R-3m YOF(0001) on Pnma Ca2Si(100)
functional: r2SCAN+rVV10 with HSE06 band edges
valence-band offset (film minus the substrate): -5.91 eV
conduction-band offset (film minus the substrate): 0.07 eV